First-principles data

r2SCAN+rVV10 gives pseudomorphic Ag on monolayer MoS2 (1 monolayer) a work function of 5.06 eV, a shortest distance from the first layer to substrate S of 2.71 Å, a Bader charge per atom of the first layer of 0.06 e, a magnitude of the top layer's Hirshfeld spin moment per atom of 0.00 μB and a top layer's d-band centre relative to the Fermi level of -3.66 eV. r2SCAN-D4//ωB97X-D3(BJ) gives the gas-phase DEA reaction MoO2H + e⁻ → MoO2 + H⁻ (remark: not checked against measurements) a thermochemical threshold energy at 0 K of 2.33 eV. r2SCAN+rVV10 predicts that enolic acetylacetone (acacH) on clean Rh(111) (molecular adsorption, coverage 1.01 nm⁻²) has a shortest bond from adsorbate O to surface Rh of 2.05 Å, a shortest bond from adsorbate C to surface Rh of 2.12 Å, a largest change in C-O bond length on adsorption of 0.110 Å, a largest change in C-C bond length on adsorption of 0.059 Å and a largest change in O-H bond length on adsorption of -0.029 Å. r2SCAN+rVV10 gives the reaction H* + H* → H2(g) (recombinative desorption) at neighbouring atoms of two dimers in one row (Ge-H and Si-H) on Ge(001)-(2×1) with no spectator adsorbates around the reaction site (surface cell area 2.56 nm²) a H-H distance at the transition state (a bond that the reaction forms) of 0.96 Å, a Ge-H distance at the transition state (a bond that the reaction breaks) of 1.91 Å, a Si-H distance at the transition state (a bond that the reaction breaks) of 1.89 Å and a lower bound on the transition state's imaginary frequency of 536 cm-1. r2SCAN+rVV10 gives pyridine adsorbed on Si(100)-(2×1) with two H per dimer, one on each dimer atom (1.18 nm² surface unit cell) a shortest distance from the molecule's N to the surface's Si of 3.54 Å. B2GP-PLYP-D3(BJ)//ωB97X-D3(BJ) predicts that gaseous MoS3 (name: molybdenum trisulfide) (remark: not checked against measurements) has a vertical electron affinity of 2.81 eV. HSE06 gives F_O in amorphous In-Ga-Zn-O (In:Ga:Zn = 2:1:3) (O site originally coordinated by four In atoms at 2.15, 2.18, 2.22 and 2.28 Å) (remark: a learned potential made the glass; not checked against measurements; one site in one model) a reaction energy of filling the O vacancy (negative if favourable) (from ½F2, charge +2 when empty and +1 when filled, Fermi level at the conduction band minimum) of -3.91 eV. r2SCAN-D4//ωB97X-D3(BJ) gives the gas-phase silylation Ti(N(CH3)2)3Cp + SiH4 → Ti(N(CH3)2)2(SiH3)Cp + HN(CH3)2 (remark: not checked against measurements) a reaction enthalpy at 298 K of 64.1 kJ/mol. scalar-relativistic Hartree-Fock gives a pair of neutral Cs and Bi atoms in vacuum (lowest electronic state found, relative to the separated-atom limit) (remark: not checked against measurements) an interaction energy (0.9 Å apart) of 644.0 eV, an interaction energy (1 Å apart) of 416.1 eV and an interaction energy (1.1 Å apart) of 274.5 eV. r2SCAN+rVV10 gives wurtzite Al0.75Sc0.25N doped with 8.33% Y on the cation sites ((0001) film, εxx = εyy = +2%, single SQS cell (Al32Sc12Y4N48)) (remark: not checked against measurements) a longitudinal sound speed along c at open circuit of 8.47 km/s. r2SCAN+rVV10 predicts that polar orthorhombic (Pca21) ZrO2 with Lu on 3.12% of the cation sites and Ta on 3.12% of the cation sites (stress-free, one quasi-random Zr30LuTaO64 cell, single domain, axis 1 the long one and 3 along the polarization as counted from fluorite) (remark: not checked against measurements) has a piezoelectric constant e33 of -1.65 C/m², a piezoelectric constant e31 of -1.75 C/m², a piezoelectric constant e32 of -1.88 C/m², a piezoelectric constant e15 of -0.26 C/m² and a piezoelectric constant e24 of 0.74 C/m². HSE06 ΔSCF gives a Zn atom (bonded to 4 O at 1.96 to 2.02 Å; 2.2 Å from the defect's centre; 1.5 Å into the amorphous In3GaZn2O8 from the interface) at an O vacancy (charge +2; 1.6 Å into the amorphous In3GaZn2O8 from the interface) in a stack of a-HfO2 on a-In3GaZn2O8 (remark: atoms' shifts narrowly missed their lab check; one small model of the interface; includes a wider rearrangement of the stack) a core-level Zn 2p binding-energy shift (relative to the same atom without the defect) of 0.77 eV. r2SCAN gives a nearest-neighbor O_{i}–Si_{Ga} pair in InGaZnO4 (P2/m) (Ga and Zn ordered in rows, charge +1, C1 but nearly Cs symmetry, local vibrational mode: the 2nd highest of 4, mainly a stretch of O-Si) a share of the mode's kinetic energy (on the defect's Si) of 0.40, a share of the mode's kinetic energy (on an O 1.69 Å from the defect's Si, the higher in share of 2 such) of 0.37, a share of the mode's kinetic energy (on an O 1.69 Å from the defect's Si, the lower in share of 2 such) of 0.10 and a share of the mode's kinetic energy (on an O 1.71 Å from the defect's Si) of 0.04. HISS gives a peroxide defect formed by hole self-trapping (charge state +2) in a-In2O3 (in the few-Å vicinity of a VBM O atom, initially threefold coordinated by In (2.03, 2.07, 2.07 Å)) (remark: a learned potential made the glass; not checked against measurements, and a related check on crystals missed; one site in one model) a transition level below conduction band (+2/0) of 1.60 eV and a transition level above valence band (+2/0) of 1.36 eV. r2SCAN gives Bi at the Al position in α-alumina (R-3c) a distance from the Bi atom to its nearest neighbour, O (charge -2) of 2.14 Å and a displacement of the Bi atom from the lattice site (charge -2) of 0.72 Å. r2SCAN gives Se on C's site in C (Fd-3m) (in its lowest form at each charge) a lowest principal value of the elastic dipole (positive if it expands the crystal) (charge 0) of 14.3 eV, a middle principal value of the elastic dipole (positive if it expands the crystal) (charge 0) of 49.1 eV and a highest principal value of the elastic dipole (positive if it expands the crystal) (charge 0) of 49.1 eV.